formula  space group  system  theory  remark  result
yttrium oxytelluride  I4/mmm  +2% equibiaxial strain in (001)  GGA-PBEsol  -  hole mass (harmonic mean over directions) 0.429 m_e; energy relative to the unstrained cell 9.193 meV/atom; mean in-plane stress, positive in tension 3.931 GPa
yttrium(III) chloride  P6₃/m  -  rSCAN  doubtful  hole mass (harmonic mean over directions) 2.156 m_e
RbNaBi₂O₄  C2  -  GGA-PBE  -  hole mass (harmonic mean over directions) 1.993 m_e
SnCdO₂  P4mm  -  PBE+D3(BJ)  doubtful  hole mass (harmonic mean over directions) 0.606 m_e
scandium aluminate  R32  +1.5% equibiaxial strain in (112̄0)  GGA-PBEsol  doubtful  hole mass (harmonic mean over directions) 1.806 m_e
Mn₂TiMoO₇  Cm  -  PBEsol+U  -  hole mass (harmonic mean over directions) 1.379 m_e; largest spin moment on one atom 4.533 μB
In4TeSeS2  P3m1  -  PBE+D3  doubtful: the gap is so narrow that the bands may be inverted  hole mass (harmonic mean over directions) 0.329 m_e
W₃MoS₈  Imm2  -2% equibiaxial strain in (010)  GGA-PBE  -  hole mass (harmonic mean over directions) 0.735 m_e